Computed values

the reaction N2H4* → 2 NH2* on Rh(111) precovered with 6.0 Cl per nm² (1.01 nm² cell) was studied in harmonic transition-state theory on rev-vdW-DF2 (remark: this method missed its lab check on clean surfaces' barriers; the barrier may be too low, as DFT didn't follow the whole path; any barrier to entering the layer is left out), where its log10 of the reaction probability per collision from the gas (300 °C, if the layer doesn't block it) equals 0.0.

Within harmonic transition-state theory on RPBE//rev-vdW-DF2, the reaction Ru(dmbd)(CO)3* → Ru(dmbd)(CO)2* + CO* on Ru(0001) precovered with 0.6 dmbd per nm² (1.59 nm² cell, dmbd: 2,3-dimethylbutadiene) (remark: may be too fast, as any rise to the separated fragments isn't counted) is found to have a log10 of the reaction probability per collision from the gas (300 °C, if the layer doesn't block it) of -0.7.